First-principles data

At the r2SCAN on HSE06 geometries level, the Ta-Ca pair (Ta(Zr)–Ca(Zr)) in monoclinic zirconia (charge -2, spin 1/2, about C1 symmetry, nucleus: O with 1 Ta at 2.03 Å and 2 Zr at 2.08 to 2.14 Å, 2.03 Å from the atom with the most spin) shows an electric quadrupole interaction constant eQV_zz/h of O-17 of -1.54 MHz and a ∫(ρ↑ − ρ↓) dV over the atom's Voronoi cell of 0.032 electrons.
At the r2SCAN on HSE06 geometries level, the Si-Mg pair (Si(Al)–Mg(Al)) in theta-alumina (charge +1, spin 1/2, on the Al site with 4 O at a mean 1.77 Å and the Al site with 6 O at a mean 1.93 Å, about C1 symmetry, nucleus: O with 3 Al at 1.76 to 1.89 Å, 2.96 Å from the atom with the most spin) (remark: HSE06, which gave the structure, may spread the hole too far) shows an electric quadrupole interaction constant eQV_zz/h of O-17 of 1.94 MHz and a ∫(ρ↑ − ρ↓) dV over the atom's Voronoi cell of 0.052 electrons.
According to r2SCAN on HSE06 geometries, Cu on Zn's site next to Mg on Zn's site in wurtzite ZnO (P63mc) (charge +1, spin 1, about C1 symmetry, nucleus: O with 1 Cu at 1.89 Å and 3 Zn at 2.03 to 2.04 Å, 1.89 Å from the atom with the most spin) has an electric quadrupole interaction constant eQV_zz/h of O-17 of -4.05 MHz and a ∫(ρ↑ − ρ↓) dV over the atom's Voronoi cell of 0.233 electrons.
At the r2SCAN on HSE06 geometries level, S on O's site next to Ti on Hf's site in monoclinic HfO2 (P21/c) (charge -1, spin 1/2, on the O site with 3 Hf at a mean 2.08 Å, about C1 symmetry, nucleus: O with 1 Ti at 2.12 Å and 3 Hf at 2.14 to 2.25 Å, 2.12 Å from the atom with the most spin) shows an electric quadrupole interaction constant eQV_zz/h of O-17 of -0.77 MHz and a ∫(ρ↑ − ρ↓) dV over the atom's Voronoi cell of 0.018 electrons.